First-principles data

Crystal; Case; Method; Remark; Quadrupolar coupling C_Q(²H) [MHz]; Electric-field-gradient (EFG) asymmetry η
non-crystalline InGaZnO4; "H atom (neighbours Zn at 1.80 Å (which has 3 O), Ga at 1.83 Å (4 O), In at 2.27 Å (5 O); nearest O at 2.53 and 2.53 Å) at an O vacancy holding one H (charge +1; as H on metal; the missing O was bonded to 1 In, 1 Ga and 1 Zn; nearest metals Zn at 1.9 Å, Ga at 2.0 Å, In at 2.2 Å, Ga at 2.6 Å and Ga at 2.9 Å)"; r2SCAN; "such values missed their lab check, which had only other elements; a learned potential made the glass"; 0.040; 0.73